BaCa (space group Fd-3m) was studied in r2SCAN meta-GGA (remark: doubtful: two programs disagree under PBEsol), where its electron-phonon coupling constant λ equals 0.203.